DFT (PBEsol) run on CNTaTi [P3m1, trigonal], in the unit cell of ZrTaCN finished: basal-plane ρλ = 24.26 10⁻¹⁶ Ω m², ρλ product along [001] = 11.08 10⁻¹⁶ Ω m²
r2SCAN meta-GGA run on CNRuTi [P3m1, trigonal] finished: basal-plane ρλ = 17.13 10⁻¹⁶ Ω m², ρλ product along [001] = 74.55 10⁻¹⁶ Ω m²
DFT (PBE) run on rock-salt CTa [Fm-3m, cubic], +1% biaxial strain parallel to (001) finished: basal-plane ρλ = 7.113 10⁻¹⁶ Ω m², ρλ product along [001] = 7.118 10⁻¹⁶ Ω m², strain energy = 5.642 meV/atom, average in-plane stress (tensile positive) = 7.972 GPa
r2SCAN meta-GGA run on AlTa [P4/mmm, tetragonal] finished: basal-plane ρλ = 14.73 10⁻¹⁶ Ω m², ρλ product along [001] = 8.634 10⁻¹⁶ Ω m²
DFT (PBEsol) run on LiPd [P-6m2, hexagonal] finished: basal-plane ρλ = 7.649 10⁻¹⁶ Ω m², ρλ product along [001] = 32.22 10⁻¹⁶ Ω m²
r2SCAN meta-GGA run on Al [Fm-3m], +0.8% biaxial strain in the (111) plane finished: basal-plane ρλ = 5.300 10⁻¹⁶ Ω m², ρλ product along [001] = 5.424 10⁻¹⁶ Ω m², strain energy = 1.111 meV/atom, average in-plane stress (tensile positive) = 1.375 GPa
r2SCAN meta-GGA run on B2 ScRu [Pm-3m], -0.5% biaxial strain in the (001) plane finished: basal-plane ρλ = 6.627 10⁻¹⁶ Ω m², ρλ product along [001] = 6.618 10⁻¹⁶ Ω m², strain energy = 0.666 meV/atom, average in-plane stress (tensile positive) = -1.372 GPa
DFT (PBEsol) run on tetragonal H2Zr finished: basal-plane ρλ = 19.83 10⁻¹⁶ Ω m², ρλ product along [001] = 17.85 10⁻¹⁶ Ω m²
DFT (PBEsol) run on Na2Zn [I4/mcm, tetragonal] finished: basal-plane ρλ = 23.06 10⁻¹⁶ Ω m², ρλ product along [001] = 8.886 10⁻¹⁶ Ω m², Voigt-Reuss-Hill Poisson ratio ν_VRH = 0.263, polycrystalline P-wave velocity = 3.598 km s⁻¹, isotropic aggregate V_S = 2.039 km s⁻¹, θ_D from elastic constants = 228.5 K
r2SCAN meta-GGA run on B1 CNb, biaxially strained by +1.6% in the (001) plane, cell otherwise fixed finished: basal-plane ρλ = 7.310 10⁻¹⁶ Ω m², ρλ product along [001] = 7.298 10⁻¹⁶ Ω m², strain energy = 13.17 meV/atom, average in-plane stress (tensile positive) = 11.26 GPa
DFT (PBEsol) run on rock-salt NZr, -2% biaxial strain parallel to (001) finished: basal-plane ρλ = 6.305 10⁻¹⁶ Ω m², ρλ product along [001] = 6.652 10⁻¹⁶ Ω m², strain energy = 20.47 meV/atom, average in-plane stress (tensile positive) = -14.85 GPa
DFT (PBE) run on V [Im-3m], +1% biaxial strain in the (001) plane, other dimensions held finished: basal-plane ρλ = 3.586 10⁻¹⁶ Ω m², ρλ product along [001] = 3.535 10⁻¹⁶ Ω m², strain energy = 3.137 meV/atom, average in-plane stress (tensile positive) = 3.819 GPa
DFT-LDA run on In [I4/mmm], +0.5% biaxial strain in the (001) plane finished: basal-plane ρλ = 6.856 10⁻¹⁶ Ω m², ρλ product along [001] = 7.505 10⁻¹⁶ Ω m²
DFT (PBEsol) run on fcc La [Fm-3m, cubic], biaxially strained by +2% in the (001) plane, cell otherwise fixed finished: basal-plane ρλ = 7.236 10⁻¹⁶ Ω m², ρλ product along [001] = 7.358 10⁻¹⁶ Ω m², average in-plane stress (tensile positive) = 1.192 GPa
DFT (PBE) run on Pd [Fm-3m], +2.25% biaxial strain in the (001) plane, other dimensions held finished: basal-plane ρλ = 4.211 10⁻¹⁶ Ω m², ρλ product along [001] = 4.304 10⁻¹⁶ Ω m²
DFT (PBEsol) run on Ge3Ti [I4/mmm, tetragonal] finished: basal-plane ρλ = 9.088 10⁻¹⁶ Ω m², ρλ product along [001] = 9.354 10⁻¹⁶ Ω m²